r2SCAN meta-GGA gives TiPd3 [I4/mmm] a bulk resistivity at room temperature of 14.3 μΩ-cm. DFT (PBEsol) predicts that SrAl<sub>2</sub>SiP [P3m1] has a bulk resistivity at room temperature of 30.8 μΩ-cm. r2SCAN meta-GGA gives CaNiSiN [P4/nmm] a bulk resistivity at room temperature of 26.7 μΩ-cm. DFT (PBEsol) predicts that IrBe<sub>2</sub> [I4/mmm] has a bulk resistivity at room temperature of 10.7 μΩ-cm. DFT (PBEsol) gives ZrCo<sub>2</sub>Si<sub>2</sub> [I4/mmm] a bulk resistivity at room temperature of 12.1 μΩ-cm. DFT (PBEsol) predicts that Li<sub>2</sub>PdIn [F-43m] has a bulk resistivity at room temperature of 8.2 μΩ-cm. r2SCAN meta-GGA predicts that YbCdPb [P-62m] has a bulk resistivity at room temperature of 73.7 μΩ-cm. r2SCAN meta-GGA gives Os<sub>2</sub>AgAu<sub>2</sub>Al<sub>3</sub> [P4mm] a bulk resistivity at room temperature of 11.2 μΩ-cm.